First-principles data

HSE06 run on TiO₂-OI [Pbca, orthorhombic] finished: calculated least direct gap = 3.71 eV, density = 4.66 g/cm³, energy above competing phases = 88 meV/atom [experiment: band gap 3.2 eV (brookite, direct), density 4.11 g/cm³ (brookite)]
HSE06 run on orthorhombic SnMg₂GeN₄ [Pmn2₁, orthorhombic] finished: calculated least direct gap = 2.78 eV, calculated band gap with spin-orbit coupling = 2.78 eV, density = 4.85 g/cm³, energy above competing phases = 19 meV/atom
r2SCANh run on tetragonal GaLiSi₂As₄ [I-4, tetragonal] finished: calculated least direct gap = 1.74 eV, calculated band gap with spin-orbit coupling = 1.51 eV, density = 4.20 g/cm³, energy above competing phases = 15 meV/atom
r2SCAN+rVV10 run on rhombohedral GaGe₂SbTe₆ [R3, rhombohedral] finished: calculated least direct gap = 0.89 eV
HSE06 run on monoclinic TmHO [P2₁/c, monoclinic] (remark: 4f levels left out) finished: calculated least direct gap = 5.03 eV, calculated band gap with spin-orbit coupling = 4.86 eV
HSE06 run on rhombohedral HfNH [R-3m, rhombohedral] finished: calculated least direct gap = 3.02 eV
HSE06 run on tetragonal AlTlGe₂O₆ [I4₁/a, tetragonal] finished: calculated least direct gap = 5.78 eV
r2SCAN0 run on monoclinic Na₆Ho₈O₁₈ [P2₁/c, monoclinic] (remark: 4f levels left out) finished: calculated least direct gap = 6.05 eV
HSE06 run on AlCrP2O2N4 [Pmc21] finished: calculated least direct gap = 3.82 eV
HSE06 run on tetragonal BaCsP [P4/nmm, tetragonal] finished: calculated least direct gap = 1.75 eV, calculated band gap with spin-orbit coupling = 1.72 eV
HSEsol run on monoclinic SnAl₂O₅ [Cm, monoclinic] finished: calculated least direct gap = 5.19 eV, calculated band gap with spin-orbit coupling = 4.93 eV, density = 4.39 g/cm³, energy above competing phases = 113 meV/atom
HSE06 run on monoclinic GeSi₂O₆ [C2/c, monoclinic] finished: calculated least direct gap = 6.85 eV